Calculated properties

| Compound | System | Method | Remark | Binding energy E$_b$ of the sulfur 2p3/2 level with respect to the vacuum level of the surface without adsorbates (calibrated to one measured line) [eV] |
|---|---|---|---|---|
| clean m-HfO$_2$(001) | S atom (in C2H5S; bonded to C, and to 2 Hf of the surface) of reacted EtSH (split into C2H5S (on Hf) and H (on O)), areal coverage of 0.95 per square nanometer | HSE06 ΔSCF on r2SCAN+rVV10 geometries | its lab check passed, but had no case like this; the surface is metastable, as it has a lower form; other products may be lower | 167.37 |
| α-cristobalite SiO2(101) with 4.9 single silanols per nm² | S atom (in CH3O3S; bonded to 3 O and C) of the adsorbed product of the step OH* + MeSO3H → O3SMe* + H2O, coverage 0.61 per nm² | PBEsol ΔSCF on r2SCAN+rVV10 geometries | its lab check passed, but had no case like this; the product may have lower forms | 174.46 |